{"formula": "Sr2TiWN4", "sg": "P4mm", "xc": "r²SCAN", "variation of reflectance R with polarisation at 633 nm [points]": 20, "mean imaginary relative permittivity ε″ due to interband transitions in the 800–2500 nm range": 12.3, "average C_abs/V of a small sphere in water (λ = 700–1350 nm) [μm² per μm³]": 12.0, "average C_abs/V of a small sphere in water (λ = 400–700 nm) [μm² per μm³]": 21.8}
{"formula": "thallium mercury cadmium oxide (Tl₂HgCdO₄)", "sg": "P4/mmm, #123", "xc": "r²SCAN", "variation of reflectance R with polarisation at 633 nm [points]": 29, "CIELAB a* − b*": 21}
{"formula": "Sr6MgNiAg4", "sg": "Amm2", "xc": "r²SCAN", "variation of reflectance R with polarisation at 633 nm [points]": 9, "mean imaginary relative permittivity ε″ due to interband transitions in the 800–2500 nm range": 28.8, "average C_abs/V of a small sphere in water (λ = 700–1350 nm) [μm² per μm³]": 7.3, "average C_abs/V of a small sphere in water (λ = 400–700 nm) [μm² per μm³]": 37.8}
{"formula": "indium tantalum oxide (In₃Ta₂O₆)", "sg": "P6₃/mcm, #193", "xc": "r2SCAN+rVV10", "variation of reflectance R with polarisation at 633 nm [points]": 60}
{"formula": "yttrium scandium selenide (YSc₆Se₈)", "sg": "Fm3̄m, #225", "xc": "r²SCAN", "variation of reflectance R with polarisation at 633 nm [points]": 0, "mean imaginary relative permittivity ε″ due to interband transitions in the 800–2500 nm range": 4.4, "average C_abs/V of a small sphere in water (λ = 700–1350 nm) [μm² per μm³]": 30.2, "average C_abs/V of a small sphere in water (λ = 400–700 nm) [μm² per μm³]": 10.2}
{"formula": "neodymium thorium nitride (Nd₃Th₄N₇)", "sg": "R3, #146", "case": "wavelength: 633, thickness: 10", "xc": "PBEsol", "variation of reflectance R with polarisation at 633 nm [points]": 2, "CIELAB a* − b*": 23}
{"formula": "Ca1 N2 O2 Y3", "sg": "I4/mmm, #139", "xc": "r²SCAN", "variation of reflectance R with polarisation at 633 nm [points]": 1, "mean imaginary relative permittivity ε″ due to interband transitions in the 800–2500 nm range": 2.2, "average C_abs/V of a small sphere in water (λ = 700–1350 nm) [μm² per μm³]": 43.7, "average C_abs/V of a small sphere in water (λ = 400–700 nm) [μm² per μm³]": 5.4}
{"formula": "indium tungsten oxide (In₃W₅O₁₅)", "sg": "P4/mbm, #127", "xc": "r²SCAN", "variation of reflectance R with polarisation at 633 nm [points]": 2, "mean imaginary relative permittivity ε″ due to interband transitions in the 800–2500 nm range": 5.3, "average C_abs/V of a small sphere in water (λ = 700–1350 nm) [μm² per μm³]": 25.7, "average C_abs/V of a small sphere in water (λ = 400–700 nm) [μm² per μm³]": 10.8}
{"formula": "scandium monosulfide", "sg": "P6₃/mmc, #194", "xc": "r2SCAN+rVV10", "variation of reflectance R with polarisation at 633 nm [points]": 4}
{"formula": "calcium scandium oxide (Ca₃Sc₄O₈)", "sg": "Cmcm, #63", "xc": "r²SCAN", "variation of reflectance R with polarisation at 633 nm [points]": 10, "mean imaginary relative permittivity ε″ due to interband transitions in the 800–2500 nm range": 7.0, "average C_abs/V of a small sphere in water (λ = 700–1350 nm) [μm² per μm³]": 35.2, "average C_abs/V of a small sphere in water (λ = 400–700 nm) [μm² per μm³]": 9.1}
{"formula": "SrSc4O6", "sg": "Cmcm", "xc": "r²SCAN", "variation of reflectance R with polarisation at 633 nm [points]": 22, "mean imaginary relative permittivity ε″ due to interband transitions in the 800–2500 nm range": 8.0, "average C_abs/V of a small sphere in water (λ = 700–1350 nm) [μm² per μm³]": 28.8, "average C_abs/V of a small sphere in water (λ = 400–700 nm) [μm² per μm³]": 20.8}
{"formula": "H1 Hf3 N4", "sg": "P4mm, #99", "xc": "r²SCAN", "variation of reflectance R with polarisation at 633 nm [points]": 1, "mean imaginary relative permittivity ε″ due to interband transitions in the 800–2500 nm range": 0.9, "average C_abs/V of a small sphere in water (λ = 700–1350 nm) [μm² per μm³]": 32.0, "average C_abs/V of a small sphere in water (λ = 400–700 nm) [μm² per μm³]": 8.4}
{"formula": "Se1 Te1", "sg": "P4/nmm, #129", "xc": "r2SCAN+rVV10", "variation of reflectance R with polarisation at 633 nm [points]": 38}
{"formula": "Ca3InO4", "sg": "Pm-3m", "xc": "r²SCAN", "variation of reflectance R with polarisation at 633 nm [points]": 0, "mean imaginary relative permittivity ε″ due to interband transitions in the 800–2500 nm range": 0.0, "average C_abs/V of a small sphere in water (λ = 700–1350 nm) [μm² per μm³]": 30.6, "average C_abs/V of a small sphere in water (λ = 400–700 nm) [μm² per μm³]": 3.7}
{"formula": "magnesium gallium oxide (Mg₃Ga₉O₁₆)", "sg": "P4̄m2, #115", "xc": "r²SCAN", "variation of reflectance R with polarisation at 633 nm [points]": 1, "mean imaginary relative permittivity ε″ due to interband transitions in the 800–2500 nm range": 3.2, "average C_abs/V of a small sphere in water (λ = 700–1350 nm) [μm² per μm³]": 15.8, "average C_abs/V of a small sphere in water (λ = 400–700 nm) [μm² per μm³]": 2.6}
{"formula": "Bi3 Ho8 O8 Te1", "sg": "P4/mmm, #123", "xc": "r²SCAN", "variation of reflectance R with polarisation at 633 nm [points]": 38, "CIELAB a* − b*": 48}
{"formula": "NaSr2Ta3O9", "sg": "P-3c1", "xc": "r²SCAN", "variation of reflectance R with polarisation at 633 nm [points]": 3, "mean imaginary relative permittivity ε″ due to interband transitions in the 800–2500 nm range": 0.6, "average C_abs/V of a small sphere in water (λ = 700–1350 nm) [μm² per μm³]": 55.8, "average C_abs/V of a small sphere in water (λ = 400–700 nm) [μm² per μm³]": 5.1}
{"formula": "scandium hafnium nitride (ScHfN₂)", "sg": "R3̄m, #166", "case": "wavelength: 633, thickness: 10", "xc": "r²SCAN", "variation of reflectance R with polarisation at 633 nm [points]": 1}
{"formula": "calcium yttrium copper oxide (CaYCu₂O₄)", "sg": "I4/mmm, #139", "xc": "r²SCAN", "variation of reflectance R with polarisation at 633 nm [points]": 14, "mean imaginary relative permittivity ε″ due to interband transitions in the 800–2500 nm range": 0.0, "average C_abs/V of a small sphere in water (λ = 700–1350 nm) [μm² per μm³]": 28.6, "average C_abs/V of a small sphere in water (λ = 400–700 nm) [μm² per μm³]": 10.2}
{"formula": "F1 N2 Nb2 O1", "sg": "Cmmm, #65", "xc": "r²SCAN", "variation of reflectance R with polarisation at 633 nm [points]": 10, "mean imaginary relative permittivity ε″ due to interband transitions in the 800–2500 nm range": 5.7, "average C_abs/V of a small sphere in water (λ = 700–1350 nm) [μm² per μm³]": 22.9, "average C_abs/V of a small sphere in water (λ = 400–700 nm) [μm² per μm³]": 9.9}
{"formula": "potassium tungsten oxide (K₃W₂O₇)", "sg": "I4/mmm, #139", "xc": "r2SCAN+rVV10", "variation of reflectance R with polarisation at 633 nm [points]": 13}
{"formula": "Li8Cu3AlSi4", "sg": "P-43m", "xc": "r²SCAN", "variation of reflectance R with polarisation at 633 nm [points]": 0, "mean imaginary relative permittivity ε″ due to interband transitions in the 800–2500 nm range": 11.8, "average C_abs/V of a small sphere in water (λ = 700–1350 nm) [μm² per μm³]": 19.3, "average C_abs/V of a small sphere in water (λ = 400–700 nm) [μm² per μm³]": 6.6}
{"formula": "cesium rubidium oxide (Cs₈Rb₉O₄)", "sg": "P3̄, #147", "case": "wavelength: 633, thickness: 10", "xc": "r²SCAN", "variation of reflectance R with polarisation at 633 nm [points]": 22}
{"formula": "lanthanum neodymium oxide (La₂Nd₂O₅)", "sg": "C2/m, #12", "xc": "r²SCAN", "variation of reflectance R with polarisation at 633 nm [points]": 17, "mean imaginary relative permittivity ε″ due to interband transitions in the 800–2500 nm range": 12.7, "average C_abs/V of a small sphere in water (λ = 700–1350 nm) [μm² per μm³]": 25.1, "average C_abs/V of a small sphere in water (λ = 400–700 nm) [μm² per μm³]": 17.9}
{"formula": "barium bismuth tin oxide (Ba₄Bi₃SnO₁₂)", "sg": "Im3̄m, #229", "xc": "r²SCAN", "variation of reflectance R with polarisation at 633 nm [points]": 0, "mean imaginary relative permittivity ε″ due to interband transitions in the 800–2500 nm range": 4.7, "average C_abs/V of a small sphere in water (λ = 700–1350 nm) [μm² per μm³]": 24.0, "average C_abs/V of a small sphere in water (λ = 400–700 nm) [μm² per μm³]": 6.0}
{"formula": "Ho3AsSeS", "sg": "Imm2", "xc": "r2SCAN+rVV10", "variation of reflectance R with polarisation at 633 nm [points]": 6, "CIELAB a* − b*": 44}
{"formula": "indium tin oxide (In₃SnO₆)", "sg": "Ibca, #73", "xc": "r²SCAN", "variation of reflectance R with polarisation at 633 nm [points]": 1, "mean imaginary relative permittivity ε″ due to interband transitions in the 800–2500 nm range": 4.5, "average C_abs/V of a small sphere in water (λ = 700–1350 nm) [μm² per μm³]": 36.3, "average C_abs/V of a small sphere in water (λ = 400–700 nm) [μm² per μm³]": 3.8}
{"formula": "MgCuSn", "sg": "F-43m", "xc": "r²SCAN", "variation of reflectance R with polarisation at 633 nm [points]": 0, "CIELAB a* − b*": 60}
{"formula": "KBa3Ta4O12", "sg": "Im-3m", "xc": "r²SCAN", "variation of reflectance R with polarisation at 633 nm [points]": 0, "mean imaginary relative permittivity ε″ due to interband transitions in the 800–2500 nm range": 0.5, "average C_abs/V of a small sphere in water (λ = 700–1350 nm) [μm² per μm³]": 53.9, "average C_abs/V of a small sphere in water (λ = 400–700 nm) [μm² per μm³]": 6.2}
{"formula": "Zn4Sn3TaN8", "sg": "Cm", "case": "wavelength: 633, thickness: 10", "xc": "r²SCAN", "variation of reflectance R with polarisation at 633 nm [points]": 3}
{"formula": "Y2H3F", "sg": "Pn-3m", "xc": "r²SCAN", "variation of reflectance R with polarisation at 633 nm [points]": 0, "mean imaginary relative permittivity ε″ due to interband transitions in the 800–2500 nm range": 2.0, "average C_abs/V of a small sphere in water (λ = 700–1350 nm) [μm² per μm³]": 19.9, "average C_abs/V of a small sphere in water (λ = 400–700 nm) [μm² per μm³]": 25.9}
{"formula": "calcium yttrium sulfide (CaY₂S₃)", "sg": "C2/m, #12", "xc": "r²SCAN", "variation of reflectance R with polarisation at 633 nm [points]": 10, "mean imaginary relative permittivity ε″ due to interband transitions in the 800–2500 nm range": 15.7, "average C_abs/V of a small sphere in water (λ = 700–1350 nm) [μm² per μm³]": 7.6, "average C_abs/V of a small sphere in water (λ = 400–700 nm) [μm² per μm³]": 47.4}